Calculations on Zr3GeO8 in I-42m, no. 121 with r2SCAN yield a distance to the next valence band of 0.00 eV.